Computed values

crystal	space group	theory	heat of formation [eV/atom]
CaAu2Sn2	C2/m	r²SCAN	-0.50
Ag<sub>2</sub>VCl<sub>5</sub>	Imm2	r2SCAN+U+rVV10	-0.96
La<sub>2</sub>Ni<sub>3</sub>IrGe<sub>4</sub>	P-4m2	r²SCAN	-0.75
VRh<sub>5</sub>Zn<sub>2</sub>	I4/mmm	r²SCAN	-0.40
K<sub>4</sub>AtO<sub>5</sub>	I4	r²SCAN	-1.24
Ba<sub>3</sub>SrMg<sub>2</sub>Te<sub>2</sub>O<sub>12</sub>	R3m	r²SCAN	-2.52
SrMgCuSi<sub>2</sub>	I-4m2	r²SCAN	-0.35
RbNa<sub>2</sub>MnI<sub>6</sub>	P1	r2SCAN+U+rVV10	-1.08
Bi<sub>2</sub>IrSe<sub>4</sub>Cl	C2/m	r2SCAN+rVV10	-0.53
Ho<sub>2</sub>Fe<sub>17</sub>C<sub>3</sub>	R-3m	r²SCAN	-0.07
C<sub>22</sub>H<sub>10</sub>Br<sub>2</sub>F<sub>4</sub>	P-1	r2SCAN+rVV10	-0.17
CeTb<sub>2</sub>N<sub>3</sub>	P-3m1	r²SCAN	-1.86
Ni<sub>4</sub>IrZn<sub>5</sub>	P4/mmm	r²SCAN	-0.24
FeIrAs<sub>4</sub>	P2/m	r²SCAN	-0.30
K<sub>3</sub>Ti<sub>2</sub>NbO<sub>8</sub>	P-3m1	r²SCAN	-2.81
MgRuP	Pnma	r²SCAN	-0.69
Ba<sub>2</sub>Rh<sub>3</sub>O<sub>9</sub>	I23	r²SCAN	-1.53
NiPt<sub>14</sub>Sb	Cmmm	r²SCAN	-0.06
Rb<sub>4</sub>RhO<sub>5</sub>	I4	r²SCAN	-1.21
rubidium thorium fluoride Rb2ThF7	C2/c	r²SCAN	-3.47
CuTi4S8	F-43m	r²SCAN	-1.43
Sc2Ga3	Cmcm	r²SCAN	-0.63
Y<sub>4</sub>MgPt	F-43m	r²SCAN	-0.55
CaTiRh	P4/nmm	r²SCAN	-0.51
Pt<sub>4</sub>Cd<sub>3</sub>Al	P4/mmm	r²SCAN	-0.61
Hg<sub>2</sub>Mn<sub>3</sub>O<sub>8</sub>	C2/m	r2SCAN+U	-1.42
Rh<sub>3</sub>In<sub>3</sub>Sn	R-3m	r²SCAN	-0.42
Y<sub>2</sub>Pt<sub>9</sub>Ge	P4/mmm	r²SCAN	-0.78
NiSnTeO6	P-31c	r2SCAN+U	-1.40
CsBeCrTe<sub>3</sub>	Cmcm	r2SCAN+rVV10	-0.69
Zr8Ir	I4/mmm	r²SCAN	-0.13
LaAu<sub>2</sub>In<sub>2</sub>	I4/mmm	r²SCAN	-0.70